SevenNet-0+D3(BJ) (machine-learned potential) run on InGaSe2 in R3m, Br substituting for Se (next to 3 Ga), under +2% of biaxial strain in the (0001) plane (on the ordered crystal's own axes), 1 in 14 finished: substitution energy E_sub = -0.3 eV
LDA run on TaNbCN in R3m, P substituting for C, 1 in 7 finished: substitution energy E_sub = 2.1 eV
PET-OMat-S (machine-learned potential) run on In₄P₃As in Pm, Ge_P center (site 3 of 3), 1/12 substitution finished: substitution energy E_sub = 1.1 eV
MACE-MPA-0 (machine-learned potential) run on Ge₃Si in P1, Al_Ge center (site 1 of 9), 1/27 substitution finished: substitution energy E_sub = 0.2 eV
optB88-vdW run on MoReS₂Te₂ in P3m1, Bi_Te center (next to 3 Re), 1/8 substitution (remark: doubtful: it includes the strain energy of another functional's geometry) finished: substitution energy E_sub = -0.1 eV
PET-OMat-S (machine-learned potential) run on Al₂CuCo in Cmmm, Li_Cu center (next to 6 Al and 4 Co), 1/9 substitution finished: substitution energy E_sub = 0.7 eV
GGA-PBEsol run on SnRuSr₂O₆ in I4/m, Ga_Ru center, 1/4 substitution finished: substitution energy E_sub = -3.1 eV
GGA-PBE run on SnGe₂SiO₈ in Cmm2, Bi_Ge center (site 1 of 2), 1/4 substitution finished: substitution energy E_sub = 3.5 eV